Computed values

GGA-PBEsol run on HfTi2SiC4 (P3m1) (remark: without LO-TO splitting) finished: top optical phonon = 805 cm-1